Computed values

formula	theory	remark	result
a-SiMgBO$_{x}$N$_{y}$ (Si:Mg:B = 50:45:5, O:N = 56:44)	r²SCAN with HSE06's shift	a learned potential made the glass	calculated optical band gap (Tauc) 4.68 eV; refractive index at 633 nm 1.787
a-Al$_{0.38}$Hf$_{0.35}$Zr$_{0.27}$O$_{1.81}$	r²SCAN with HSE06's shift	a learned potential made the glass	calculated optical band gap (Tauc) 5.34 eV; refractive index at 633 nm 1.989
a-Ge$_{0.33}$As$_{0.14}$Sb$_{0.15}$Se$_{0.38}$	r²SCAN with HSE06's shift	a learned potential made the glass; this method failed a lab check: Tauc gap, between like materials	calculated optical band gap (Tauc) 0.730 eV
a-SiO$_{x}$N$_{y}$ (O:N = 37:63)	r²SCAN with HSE06's shift	a learned potential made the glass	calculated optical band gap (Tauc) 5.21 eV; refractive index at 633 nm 1.866
a-Ge$_{0.45}$Te$_{0.13}$Se$_{0.42}$	r²SCAN with HSE06's shift	a learned potential made the glass; this method failed a lab check: Tauc gap, between like materials	calculated optical band gap (Tauc) 0.846 eV
amorphous Ta56Si44 oxide	r²SCAN with HSE06's shift	a learned potential made the glass	calculated optical band gap (Tauc) 5.01 eV; refractive index at 633 nm 1.785
a-Si$_{0.38}$Al$_{0.26}$B$_{0.21}$Ca$_{0.15}$O$_{1.615}$	r²SCAN with HSE06's shift	a learned potential made the glass	calculated optical band gap (Tauc) 6.87 eV; refractive index at 633 nm 1.551
a-Ge$_{0.11}$As$_{0.12}$Se$_{0.77}$	r²SCAN with HSE06's shift	a learned potential made the glass; this method failed a lab check: Tauc gap, between like materials	calculated optical band gap (Tauc) 1.60 eV
a-Si$_{0.58}$Mg$_{0.42}$O$_{1.58}$	r²SCAN with HSE06's shift	a learned potential made the glass	calculated optical band gap (Tauc) 5.88 eV; refractive index at 633 nm 1.568
a-HfSiO$_{x}$N$_{y}$ (Hf:Si = 62:38, O:N = 80:20)	r²SCAN with HSE06's shift	a learned potential made the glass	calculated optical band gap (Tauc) 4.38 eV; refractive index at 633 nm 2.022
a-Ge$_{0.2}$Sb$_{0.12}$Te$_{0.46}$S$_{0.22}$	r²SCAN with HSE06's shift	a learned potential made the glass; this method failed a lab check: Tauc gap, between like materials	calculated optical band gap (Tauc) 0.911 eV
a-AlSiYHfO$_{x}$N$_{y}$ (Al:Si:Y:Hf = 63:21:11:5, O:N = 70:30)	r²SCAN with HSE06's shift	a learned potential made the glass	calculated optical band gap (Tauc) 4.94 eV; refractive index at 633 nm 1.839